With rev-vdW-DF2, we obtain for BH3* → BH2* + H* on Rh(111) precovered with 11.9 F/nm² (slab area 1.01 × 10⁻¹⁴ cm² per cell) (remark: this method missed its lab check on clean surfaces' barriers) a forward barrier E_a,fwd, referenced to the adsorbed reactant of 0.36 eV, an activation barrier for the back reaction starting from separately adsorbed products of 0.17 eV and a coverage-induced shift of the transition-state energy from its clean-surface value, both relative to the gas phase of 1.85 eV.

Calculations on SiHCl2 adsorbed on Si-terminated IrSi(011) (b < a < c) precovered with 7.6 Si nm⁻² (slab area 1.57 × 10⁻¹⁴ cm² per cell) with r2SCAN+rVV10//rev-vdW-DF2 (remark: the same calculation in rev-vdW-DF2 missed its lab check on clean surfaces; a pose with a barely broken bond is lower; an adsorbed state may be short-lived) yield a formation energy E_f with respect to gaseous HCl, SiH4 and H2 of -2.67 eV and a coverage-induced change in adsorption energy from the clean surface (positive if weaker) of 0.95 eV.

Calculations on the gas-phase WO(C2H5)F3···Zn(C2H5)2 adduct formed prior to ligand exchange to WO(C2H5)2F2 and Zn(C2H5)F (singlet state) with ωB97M-V//ωB97X-D3(BJ) (remark: not checked against measurements) yield a 298 K enthalpy referenced to the isolated reactants of -22.2 kJ/mol.

With r²SCAN, we obtain for a Ga atom (bonded to 5 O; to 4 O without the defect; 3.23 Å from the defect) at an O vacancy (charge +2; the missing O was bonded to 2 In and 2 Ga; nearest metals Ga at 1.7 Å, Ga at 2.2 Å, In at 2.5 Å, In at 2.9 Å and Ga at 3.1 Å) in amorphous In-Ga mixed oxide with a molar In-to-Ga ratio of 1:5 (remark: not checked against measurements; a learned potential made the glass; includes a lasting rearrangement of the glass; without the cell's charged background, about 0.2 eV higher per unit of positive charge; with the core hole its sign may differ) an initial-state Ga 1s binding energy relative to the average for gallium in the defect-free film of 0.25 eV and an initial-state gallium 1s core-electron binding energy minus that of the same atom without the defect of -0.01 eV.

Calculations on the formation of CoH(tmeda)Cl and SiCl(CH3)3 from Co(tmeda)Cl2 and SiH(CH3)3 by gas-phase ligand exchange (tmeda: tetramethylethylenediamine) with ωB97X-D3(BJ) yield a quartet-path activation entropy (298 K, 1 bar) relative to the isolated reactants of -185.8 J/(mol K) and a zero-point contribution to the activation enthalpy from separated reactants, quartet path of 2.9 kJ/mol.

Calculations on an I atom (bonded to 3 W of the surface; one of 4 alike) of reacted SiI4 (split into Si (on W) and 4 × I (on W)) on clean W(110) (0.88 nm⁻² coverage) with PBEsol ΔSCF on r2SCAN+rVV10 geometries (remark: its lab check passed, but had no case like this; other products may be lower) yield an I 3d5/2 BE (vs. E_F, one-point calibration to experiment) of 620.17 eV.

Calculations on the transition state of the gas-phase protolysis TaCp(CO)4 + HBr → TaBr(CO)4 + CpH (singlet path) with ωB97X-D3(BJ) yield a bond-breaking Ta···C distance of 2.35 Å, a MBO(Ta–C) for the breaking bond of 1.84, a bond-breaking H···Br distance of 2.09 Å, a MBO(H–Br) for the breaking bond of 0.30, a length of the forming Ta–Br bond of 3.65 Å and a Ta–Br Mayer bond order (forming bond) of 0.20.

Calculations on Ni(CH2CHCH2)2(a) → Ni(CH2CHCH2)(a) + CH2CHCH2(a) on Si-terminated NiSi2(111) with 5.2 adsorbed CH2CHCH2 per nm² (slab area 1.15 × 10⁻¹⁴ cm² per cell) with r2SCAN+rVV10//rev-vdW-DF2 (remark: the same calculation in rev-vdW-DF2 missed its lab check on clean surfaces' barriers; the layer has a lower arrangement that the search missed; the layer rearranges into a higher form than its reference, and a lower one may exist; the search may have missed a lower arrangement of the layer; it binds differently on the clean surface) yield a coverage-induced shift of the transition-state energy from its clean-surface value, both relative to the gas phase of 3.01 eV.

With rev-vdW-DF2, we obtain for an ordered monolayer of the carboxylic acid C8H8O2 (R-COOH → RCOO* + H*, R = benzyl, H* on a surface anion) on Al2O3(0001) (α phase, clean surface) (3.41 molecules per square nanometre, with 2 in the computational cell) a number of adsorbate–surface bonds averaged over the molecules of 1 per molecule and an average O(molecule)–Al(surface) bond distance of 1.83 Å.

With HSE, we obtain for cobalt replacing antimony (Co_Sb) in stibnite antimony trisulfide in Pnma (Wyckoff position 4c, coordinated by 5 S at an average distance of 2.70 Å) (remark: this charge state isn't settled) a d_NN(Co–S) at q = +5 of 2.25 Å, a Co dopant offset from the lattice site at q = +5 of 0.78 Å, a d_NN(Co–S) at q = -1 of 2.35 Å, a Co dopant offset from the lattice site at q = -1 of 0.45 Å, a d_NN(Co–S) at q = -3 of 2.36 Å and a Co dopant offset from the lattice site at q = -3 of 0.24 Å.

With RPBE//rev-vdW-DF2, we obtain for the reaction Co(Me-amd)2(g) + 4 O2(g) → Co(s) + 4 CO2(g) + 4 HCN(g) + 7 H2(g) (Me-amd: N,N'-dimethylacetamidinate) (remark: this method missed its lab check, putting depositions too far uphill) a ΔE_rxn (electronic) of -10.26 eV, a Gibbs reaction energy at 200 °C, all gases at 1 bar each of -17.93 eV, a Gibbs reaction energy at 300 °C, all gases at 1 bar each of -19.20 eV and a Gibbs reaction energy at 400 °C, all gases at 1 bar each of -20.48 eV.

With r2SCAN ΔSCF, we obtain for a beryllium–indium defect pair (Be_i–In_Ga) in gallium nitride (GaN) (charge +2, atom: In with 4 N at 2.09 to 2.21 Å, part of the defect) (remark: such values missed their lab check, which had only other elements) an In 3d core-level shift with respect to In_Ga in the 0 charge state of 1.03 eV, an initial-state term of ΔE_B(In 3d) (reference: In on the Ga site, defect charge 0) of 1.01 eV and a final-state screening term in ΔE_B(In 3d) relative to In_Ga(q = 0) of 0.02 eV.